Computed values

[r2SCAN meta-GGA] monoclinic CaVAsO6 [#8], ε_biax = -1% in the (001) plane: calculated electronic band gap = 2.57 eV
[HSE06 hybrid DFT] rhombohedral CuNbO3 [#167]: calculated electronic band gap = 1.36 eV [experiment: CuNbO3 (C2/m): band gap = 2.0 eV (approximate value)]
[GW (G₀W₀@PBE)] monoclinic LaYTaNbO8 [#3], ε_biax = +1.5% in the (001) plane: calculated electronic band gap = 5.19 eV
[revPBE] cubic TiPdZn2 [#225], [110] axis strained by +2.4%, remaining dimensions unchanged: calculated electronic band gap = 0.00 eV